DFT results

Formula, Symmetry, Functional, Hole mass (harmonic mean over directions) [m_e]
Mg2SnSe3, P-3m1, DFT-r2SCAN, 0.358